First-principles data

With r²SCAN shifted to the HSE06 gap with spin–orbit coupling, we obtain for AgBiCdF$_6$ (space group P-6) an ordinary refractive index at 589 nm of 1.82 and an index of refraction for c-polarized light (589 nm) of 1.84.
With r²SCAN+rVV10 shifted to the HSE06 gap, we obtain for PbBi2S4 (space group Pnma) a refractive index along the a axis at 589 nm of 4.50, a b-axis refractive index at 589 nm of 4.61 and an index of refraction for c-polarized light (589 nm) of 4.54.